{"compound": "Ru in place of one Ni atom 3.8 Å below the Si-terminated NiSi2(111) surface", "method": "rev-vdW-DF2", "remark": "this method missed its lab check on pure metals", "substitution energy of Ru for Ni relative to solid Ru and ferromagnetic bulk Ni [eV]": -0.26}
{"compound": "Ag-substituted Al₃Ti(110) (Al-terminated, one Al → Ag, site depth 4.0 Å)", "method": "RPBE on rescaled rev-vdW-DF2 geometries", "remark": "the same calculation in rev-vdW-DF2 missed its lab check on pure metals", "formation energy of substitutional Ag on the Al site (referenced to the elemental solids) [eV]": 1.42}
{"compound": "Mo substituting for one Al atom in the outermost atomic layer of Al-terminated θ-CuAl₂(001)", "system": "relaxed Mo position: off-site", "method": "RPBE on rescaled rev-vdW-DF2 geometries", "remark": "the same calculation in rev-vdW-DF2 missed its lab check on pure metals; run without spin, though it may be magnetic", "formation energy of substitutional Mo on the Al site (referenced to the elemental solids) [eV]": 1.13, "ΔE_seg (this site minus the equivalent site at 4.7 Å depth) [eV]": 0.45}
{"compound": "Si-terminated tetragonal WSi₂(112) with one W atom 3.1 Å below the surface replaced by N", "system": "relaxed N position: off-site", "method": "BEEF-vdW on rescaled rev-vdW-DF2 geometries", "remark": "the same calculation in rev-vdW-DF2 missed its lab check on pure metals; metastable, as a structure with a displaced host atom lies lower", "E_subst for N replacing W, with μ(N) = E(NH₃, gas) − (3/2)E(H₂, gas) and μ(W) = E(solid W) per atom [eV]": 3.57, "ΔE_seg (this site minus the equivalent site at 5.1 Å depth) [eV]": -1.17}